Computed values

[DFT-r2SCAN] RbK2Mg2F7 (I4/mmm): magnitude of e²qQ/h at the K site = 1.25 MHz, highest nuclear quadrupole resonance frequency of potassium = 0.625 MHz, EFG Vzz (Mg) = -0.115 ×10²¹ V/m², EFG asymmetry parameter η at the Mg site = 0.00, magnitude of e²qQ/h at the Mg site = 0.552 MHz, highest nuclear quadrupole resonance frequency of magnesium = 0.166 MHz
[DFT-r2SCAN] Al6GaCu10 (P-31m): magnitude of e²qQ/h at the Al site = 5.71 MHz, highest nuclear quadrupole resonance frequency of aluminum = 1.66 MHz
[r2SCAN+U] NiCu2F9 (C2): magnitude of e²qQ/h at the Ni site = 61.2 MHz, highest nuclear quadrupole resonance frequency of nickel = 30.8 MHz
[DFT-r2SCAN] KTl3Mo2O8 (P-3m1): magnitude of e²qQ/h at the Mo site = 0.758 MHz, highest nuclear quadrupole resonance frequency of molybdenum = 0.227 MHz